Simulation summary

Within vdW-DF-cx, titanium nitride is found to have a DOS near E<sub>F</sub> (about ±0.4 eV) of 0.416 states/eV per atom.
Within DFT (PBEsol), a neutral oxygen vacancy defect (Vac<sub>O</sub>) (site 1 of 8) in ordered Hf<sub>0.75</sub>Zr<sub>0.25</sub>O<sub>2</sub> (space group P1, triclinic) (vs. pure elements, 24 atoms/cell) (remark: doubtful: it includes the strain energy of another functional's geometry) is found to have an energy of formation of 6.42 eV.
silver was studied in DFT-LDA, where its DOS near E<sub>F</sub> (about ±0.2 eV) equals 0.256 states/eV per atom and its mean Fermi speed equals 14.38 10⁵ m/s.
Within HSE06@PBE, the (001) surface of RuSe2 (space group Pa-3) (11.9 Å film) is found to have a theoretical energy band gap of 1.19 eV. In the lab, bulk RuSe2 (pyrite, Pa-3) shows an optical gap of 1.0 eV (polycrystal).
Within vdW-DF-cx, the (11-20) surface plane of RhCo (space group P-6m2, hexagonal) (7.9 Å thick film) is found to have a net magnetization of 1.18 Bohr magnetons per atom.
Within SevenNet-l3i5 (machine-learned potential), the (110) surface of WP (space group I41md) (6.8 Å film) is found to have a surface energy σ of 1.83 J m⁻².
Within DFT (PBE), the (11-20) surface plane of titanium monosulfide (space group P-6m2, hexagonal) (6.5 Å thick film) is found to have a surface energy σ of 1.59 J m⁻².
Within PBE+D4, the (11-20) surface of GaAlNP (space group R3m) (5.2 Å film) is found to have a DOS near E<sub>F</sub> (about ±0.2 eV) of 0.371 states/eV per atom.